Simulation summary

Within HSE06 hybrid DFT, fluorite-type In2Au (+5.4% shear strain between [001] and [110]) is found to have a shear stress component of 1.056 GPa. Within PET-OMat-S (machine-learned potential), Pt3PdCo4 [Cm, no. 8] (+1.5% shear strain between [100] and [010]) is found to have a shear stress component of 1.048 GPa. T′-lanthanum copper oxide [I4/mmm, no. 139] (+2.4% shear strain between [100] and [001]) was studied in DFT (PBEsol) (remark: doubtful), where its shear stress component equals 1.144 GPa. Within MACE-MPA-0 (machine-learned potential), Pd2Pt5Cd [I4/mmm, no. 139] (+3.6% shear strain between [001] and [100]) is found to have a shear stress component of 2.984 GPa.